First-principles data

Compound; Space group; Case; Method; Remark; Result
AlGaN2; Pmc21, no. 26; -; DFT-r2SCAN; -; "mean κ_lat (T = 300 K) 137.8 W/mK; direction-averaged lattice contribution to the thermal conductivity at 300 K with every element isotopically pure 145.4 W/mK"
sodium aluminum iodide (NaAlI4); I-4, no. 82; -; N12; without LO-TO splitting; highest Γ-point phonon frequency 336 1/cm
CsKS2; Imm2, no. 44; on the lattice of CsRbS2; DFT-PBEsol; -; calculated E_g (direct) 1.969 eV
Ba2Sr2AsSbBr2; P2/m, no. 10; -; DFT-HSE06; -; calculated E_g (direct) 1.582 eV
TiNbMoSi6; P2, no. 3; -; DFT-r2SCAN; -; calculated E_gap 0.00 eV
Hf2TaNbGe2; Immm, no. 71; -; DFT-PBEsol; -; "DOS within ~0.4 eV of E_F 0.482 states/eV per atom; highest zone-center phonon frequency of the computed cell 283.9 1/cm"
beta-YPS; -; -; DFT-PBEsol; without LO-TO splitting; highest Γ-point phonon frequency 1057 1/cm
KPd2P2; I4/mmm, no. 139; -; DFT-PBEsol; -; lowest Γ-point phonon frequency excluding acoustic modes (imaginary reported as negative) 77.07 1/cm